DFT results

Calculations on Zn₃CdHgSeTe₄ in Pm, No. 6 with SevenNet-l3i5 (machine-learned potential) yield a volume per atom of 31.1 A^3/atom.
Calculations on HfV3 in P4/nmm with HISS+SOC (remark: doubtful: it relaxed to a cell whose proportions differ from the given one's by over 8%) yield a volume per atom of 15.5 A^3/atom.
With rev-vdW-DF2, we obtain for Zr₃S₄Te₂ in P3m1, No. 156 a volume per atom of 24.9 A^3/atom.
Calculations on Sr₅Co₂TaO₁₀ in P1, No. 1 with PBE+U yield a volume per atom of 15.3 A^3/atom.
With PBEsol, we obtain for Ba₃Sr₅Mg in Imm2, No. 44 a volume per atom of 49.6 A^3/atom.
With PET-OMAD-S (machine-learned potential), we obtain for HfZr₂Zn₃ in I4/mmm, No. 139 (ordered, space group I4/mmm, 67% unlike pairs) a volume per atom of 17.7 A^3/atom.
Calculations on RuWO₅ in C2/c, No. 15 with PBEsol yield a volume per atom of 14.9 A^3/atom.
With r2SCAN, we obtain for In₃B₃P₂Sb₃As in P1, No. 1 a volume per atom of 22.1 A^3/atom.